## InGa2AlSb4 (Amm2), neutral antimony vacancy (V_{Sb}) (next to 1 Al, 2 Ga and 1 In), 32-atom cell
HSE06 results
calculated HOMO-LUMO energy gap ΔEHL: 0.000 eV

## ZrMoHfTaC2N2 (C2/m)
r²SCAN results
remark: doubtful: the cell and its end members may not have kept one structure
energy relative to the composition-weighted average of Zr2HfTaC2N2 and Mo2HfTaC2N2 in their C2/m forms: -43.36 meV/atom

## Ca2Pt4NiGe3 (P-4m2), neutral C interstitial, 30-atom cell, from the pure elements
PBEsol results
energy of formation: 2.22 eV

## Ti3Se4STe (Cm)
PET-OMat-S (machine-learned potential) results
remark: doubtful: it includes the strain energy of another functional's geometry
formation energy: -1.07 eV/atom